Computed values

1. VFeCoNi [Pmmm]: PBEsol+DMFT highest long-lived on-site d-electron moment in the paramagnetic (PM) phase 0.766 μ_B, largest equal-time local magnetic moment of any d shell 1.918 μ_B, quasiparticle mass renormalisation 1.789
2. K<sub>2</sub>SrZn<sub>2</sub>Se<sub>3</sub>S [P1], P1 site ordering, fraction of unlike pairs = 41%: SevenNet-0 (machine-learned potential) relative energy vs. Cm ordering -4.110 meV atom⁻¹
3. Ag<sub>2</sub>Al<sub>2</sub>S<sub>3</sub>Te [C2], uniaxial strain ε = -0.8% along [001]: evGW0@r2SCAN calculated E<sub>gap</sub> 2.9 eV
4. HfTi2Se6 [P-31m], P-31m order with 33% unlike pairs: rev-vdW-DF2 mean atomic volume 23 Å^3/atom